Computed values

A Pb dopant on a Si site ($\mathrm{Pb_{Si}}$) in 3C-SiC (space group F-43m, #216) (neutral, 1e20 defects/cm³) was studied in r2SCAN + T-matrix and Boltzmann transport (remark: this method missed its lab check), where its LTC at 300 K with the defect modelled solely by its mass difference ΔM equals 170 W/(m K) and its LTC at 300 K with the defect modelled solely by changes in interatomic force constants equals 361 W/(m K).